Simulation summary

Formula, Space group, System, Theory, Result
AlGa4InP6, No. 25, "+3% uniaxial deformation along [001], cell otherwise fixed", B3PW91, calculated minimum vertical band gap 2.572 eV
Ag2Al6CoRu, No. 156, "(10-10)-plane biaxial strain: -3.6%, cell clamped out of plane", LDA, density of states within about 0.2 eV of the Fermi energy 0.333 states/eV per atom
H4Mg2Pd, No. 139, -, PBEsol, density of states within about 0.2 eV of the Fermi energy 0.120 states/eV per atom; polycrystalline shear modulus in the Voigt-Reuss-Hill approximation 44.05 GPa; modulus of elasticity (Hill average) 111.5 GPa; elastic constant C11 129.9 GPa; elastic constant C12 72.20 GPa; elastic constant C13 30.12 GPa
Fe7Ni2, No. 164, -, r²SCAN, density of states within about 0.2 eV of the Fermi energy 0.645 states/eV per atom; spin polarisation near the Fermi level -54.94 %; polycrystalline shear modulus in the Voigt-Reuss-Hill approximation 87.93 GPa; modulus of elasticity (Hill average) 227.1 GPa; elastic constant C11 327.1 GPa; elastic constant C12 136.4 GPa